## Pt3Ru3GeSi2 in P-62m
r²SCAN results
energy of formation: -0.32 eV per atom

## Li2GeSe2Te in Imm2, #44
optB88-vdW results
remark: doubtful: it includes the strain energy of another functional's geometry
energy of formation: -0.74 eV per atom

## Sn2SeTe in Pmmn, #59
GGA-PBEsol results
energy of formation: -0.31 eV per atom

## CdZn5SSe5 in Cm
LDA results
energy of formation: -0.68 eV per atom